Calculated properties

crystal, space group, system, method, remark, result
diamond cubic Si, Fd-3m, "As on Si's site next to Te on Si's site, net spin 1 μB at charge +2 and 0 μB at charge +1", DFT-HSE06, "it has rearranged away from the named sites; the pair isn't bound at some charges; one vibration describes it poorly; such barriers missed their lab check, and real ones can be far lower", classical capture barrier from the configuration-coordinate curves (hole capture at charge +1) 0.09 eV; Marcus capture barrier (hole capture at charge +1) 0.06 eV
baddeleyite-type HfO2, -, "(N_O–N_O) defect complex, on the O site with 3 Hf neighbours at a mean 2.08 Å and the O site with 3 Hf neighbours at a mean 2.08 Å, net spin 2 μB at charge +2 and 1 μB at charge +1", DFT-r2SCAN, "the spin is unsure; such barriers missed their lab check, and real ones can be far lower", classical capture barrier from the configuration-coordinate curves (electron capture at charge +2) 0.72 eV; Marcus capture barrier (electron capture at charge +2) 0.57 eV
InGaZnO4, P2/m, "(V_Zn–N_O) defect complex, with its cations ordered, on the O site with 2 Ga + 2 Zn neighbours at a mean 2.03 Å, net spin 0 μB at charge -1 and 1 μB at charge -2, in a metastable form at charge -1", DFT-HSE06, "one charge is never the lowest (negative U); a lower electronic state was found; such barriers missed their lab check, and real ones can be far lower", classical capture barrier from the configuration-coordinate curves (electron capture at charge -1) 0.53 eV; Marcus capture barrier (electron capture at charge -1) 0.75 eV; classical capture barrier from the configuration-coordinate curves (hole capture at charge -2) 0.00 eV; Marcus capture barrier (hole capture at charge -2) 0.00 eV
monoclinic ZrO2, P21/c, "Ba on Zr's site, net spin 1 μB at charge -1 and 0 μB at charge -2", DFT-HSE06, "one charge is never the lowest (negative U); such barriers missed their lab check, and real ones can be far lower", classical capture barrier from the configuration-coordinate curves (electron capture at charge -1) 0.68 eV; Marcus capture barrier (electron capture at charge -1) 0.99 eV
rutile SnO2, -, "Cu_Sn defect, net spin 4 μB at charge +1 and 3 μB at charge 0, in a metastable form at charge 0", HISS, "the spin is unsure; a real capture probably passes through an excited state; from an extrapolated curve; such barriers missed their lab check, and real ones can be far lower", classical capture barrier from the configuration-coordinate curves (electron capture at charge +1) 1.07 eV
beta-Ga2O3, -, "(V_O–C_O) defect complex, on the O site with 4 Ga neighbours at a mean 2.01 Å and the O site with 3 Ga neighbours at a mean 1.87 Å, net spin 1 μB at charge -1 and 0 μB at charge -2, in a metastable form at charge -1", DFT-r2SCAN, "one charge is never the lowest (negative U); the carrier changes its orbital on the way; such barriers missed their lab check, and real ones can be far lower", classical capture barrier from the configuration-coordinate curves (electron capture at charge -1) 0.03 eV; Marcus capture barrier (electron capture at charge -1) 0.03 eV
HfZrO4, Pc, "Au_Hf defect, net spin 1 μB at charge -2 and 0 μB at charge -3", DFT-HSE06, "it has rearranged away from the named sites; one vibration describes it poorly; such barriers missed their lab check, and real ones can be far lower", classical capture barrier from the configuration-coordinate curves (electron capture at charge -2) 0.47 eV; Marcus capture barrier (electron capture at charge -2) 0.09 eV
alpha-Al2O3, R-3c, "Ag_Al defect, net spin 2 μB at charge 0 and 1 μB at charge -1", DD-r²SCAN, "such barriers missed their lab check, and real ones can be far lower", classical capture barrier from the configuration-coordinate curves (hole capture at charge -1) 1.70 eV; Marcus capture barrier (hole capture at charge -1) 1.23 eV
anatase TiO2, -, "Cr_Ti defect, net spin 1 μB at charge +1 and 2 μB at charge 0", DFT-r2SCAN, "the host also self-traps holes; from an extrapolated curve; such barriers missed their lab check, and real ones can be far lower", classical capture barrier from the configuration-coordinate curves (hole capture at charge 0) 0.01 eV
4H-SiC, P63mc, "(C_i–P_C) defect complex, on the hexagonal site of C, net spin 1 μB at charge 0 and 0 μB at charge -1", DD-r²SCAN, "such barriers missed their lab check, and real ones can be far lower", classical capture barrier from the configuration-coordinate curves (electron capture at charge 0) 0.34 eV; Marcus capture barrier (electron capture at charge 0) 0.21 eV; Marcus capture barrier (hole capture at charge -1) 2.49 eV
w-AlN, -, "Al-site vanadium, net spin 2 μB at charge 0 and 3 μB at charge -1", DFT-r2SCAN, "such barriers missed their lab check, and real ones can be far lower", classical capture barrier from the configuration-coordinate curves (electron capture at charge 0) 0.00 eV; Marcus capture barrier (electron capture at charge 0) 0.00 eV
bixbyite In2O3, Ia-3, "Sn on In's site next to a vacancy of In, on the In site with 6 O neighbours at a mean 2.18 Å and the In site with 6 O neighbours at a mean 2.19 Å, net spin 2 μB at charge +2 and 1 μB at charge +1", DFT-HSE06, "the carrier changes its orbital on the way; such barriers missed their lab check, and real ones can be far lower", classical capture barrier from the configuration-coordinate curves (electron capture at charge +2) 0.19 eV; Marcus capture barrier (electron capture at charge +2) 0.29 eV
zincblende GaAs, F-43m, "(H_i–N_As) defect complex, net spin 1 μB at charge 0 and 0 μB at charge -1, in a metastable form at charge -1", DD-r²SCAN, "one charge would lose its carrier to a band; such barriers missed their lab check, and real ones can be far lower", classical capture barrier from the configuration-coordinate curves (electron capture at charge 0) 0.07 eV; Marcus capture barrier (electron capture at charge 0) 0.07 eV; Marcus capture barrier (hole capture at charge -1) 1.01 eV
wurtzite GaN, P63mc, "Ge on Ga's site next to Li on Ga's site, net spin 2 μB at charge +1 and 1 μB at charge 0", DFT-HSE06, "the carrier changes its orbital on the way; from an extrapolated curve; such barriers missed their lab check, and real ones can be far lower", classical capture barrier from the configuration-coordinate curves (electron capture at charge +1) 1.80 eV; Marcus capture barrier (electron capture at charge +1) 2.17 eV; classical capture barrier from the configuration-coordinate curves (hole capture at charge 0) 0.06 eV; Marcus capture barrier (hole capture at charge 0) 0.06 eV